Q: What does r²SCAN give for Mn₂Pd₃Ge [C2/m, monoclinic]?
A: The resistivity × MFP, worst axis is 31.1 ×10⁻¹⁶ Ω m².

Task: estimate the r²SCAN result for Sc₆MgSn [P4/mmm, tetragonal].
Answer: resistivity × MFP, worst axis 28.4 ×10⁻¹⁶ Ω m² and charge-current spin polarization Pj -3 %

Task: estimate the r²SCAN result for Ni13Pt2 [P-1].
Answer: resistivity × MFP, worst axis 12.8 ×10⁻¹⁶ Ω m² and charge-current spin polarization Pj 60 %

Q: What does r²SCAN give for CaLa₂Y₂ [R3̄m, rhombohedral]?
A: The resistivity × MFP, worst axis is 30.3 ×10⁻¹⁶ Ω m².

Q: What does r²SCAN give for SrVOSe₂ [C2/m, monoclinic]?
A: The resistivity × MFP, worst axis is 154 ×10⁻¹⁶ Ω m² and the charge-current spin polarization Pj is 23 %.

Task: estimate the r²SCAN result for Nb₄InC₂Bi [P6̄m2, hexagonal].
Answer: resistivity × MFP, worst axis 34.2 ×10⁻¹⁶ Ω m²

Task: estimate the r²SCAN result for YRh₄In₃ [R3̄m, rhombohedral].
Answer: resistivity × MFP, worst axis 36.1 ×10⁻¹⁶ Ω m²

Q: What does r²SCAN give for La₂Pt₆SiB [I4mm, tetragonal]?
A: The resistivity × MFP, worst axis is 25.3 ×10⁻¹⁶ Ω m².

Task: estimate the r²SCAN result for Ti2IrZn5 [Pbam].
Answer: resistivity × MFP, worst axis 46.4 ×10⁻¹⁶ Ω m²

Q: What does r²SCAN give for CaMg₁₄Cu [Amm2, orthorhombic]?
A: The resistivity × MFP, worst axis is 20.6 ×10⁻¹⁶ Ω m².

Q: What does r²SCAN give for Sc₆RhSn₂ [P6̄2m, hexagonal]?
A: The resistivity × MFP, worst axis is 63.3 ×10⁻¹⁶ Ω m² and the charge-current spin polarization Pj is 15 %.

Task: estimate the r²SCAN+rVV10 result for La₆Ge₂BiTe₃ [C2/m, monoclinic].
Answer: resistivity × MFP, worst axis 60.4 ×10⁻¹⁶ Ω m²

Q: What does r²SCAN give for Nb3MnFe8 [R3m]?
A: The resistivity × MFP, worst axis is 19.8 ×10⁻¹⁶ Ω m² and the charge-current spin polarization Pj is -13 %.

Q: What does r²SCAN give for Sr2CuAl7 [P-4m2]?
A: The resistivity × MFP, worst axis is 71.7 ×10⁻¹⁶ Ω m².

Task: estimate the r²SCAN result for CaTa₂Al₄ [I4/mmm, tetragonal].
Answer: resistivity × MFP, worst axis 19.9 ×10⁻¹⁶ Ω m²

Task: estimate the r²SCAN result for SrMnAl₁₁ [C2/m, monoclinic].
Answer: resistivity × MFP, worst axis 35.0 ×10⁻¹⁶ Ω m²